When a rearranged model of NH2- and NH-bearing amorphous Si3N4 with Br replacing NH2 at an areal density of 1.7 nm⁻² (surface area of 1.16 nm² per cell) is calculated with r2SCAN+rVV10 (remark: from a provisional projection; one patch of a glass that a learned potential made), the mean Br-Si ICOHP (added Br bonded to 1 Si) is -5.83 eV and the mean Br-Si bond order ICOBI (added Br bonded to 1 Si) is 0.77.
We ran r2SCAN+rVV10 on the clean p(2×2)-reconstructed Si(100) surface with asymmetric (buckled) dimers after uptake of 10.2 Br atoms/nm² (surface area of 1.18 nm² per cell) (remark: a rebuilt layer, which a real surface needn't reach; from a provisional projection) and found that its mean Br-Si ICOHP (added Br bonded to 1 Si) is -6.30 eV and its mean Br-Si bond order ICOBI (added Br bonded to 1 Si) is 0.91.